First-principles data

compound & symmetry & case & theory & volume [Å³ per atom] \\
\hline
rhombohedral ScInO$_3$ & R32, no. 155 & under 8 GPa & GGA-PBEsol & 11.7 \\
HfSe2 & P42/nmc & at 1.5 GPa & GGA-PBE & 23.5 \\